At the r²SCAN+rVV10 level, R-3m PdCoO2(01-12) on Fd-3m ZnGa2O4(110) shows a shortest interatomic distance across the interface of 1.91 Å and a potential step due to the interface dipole of -0.25 eV.

At the r²SCAN+rVV10 level, CsCl-type ErMg(110)/monoclinic SrAl4O7(001) shows a shortest interatomic distance across the interface of 2.12 Å and a potential step due to the interface dipole of 0.64 eV.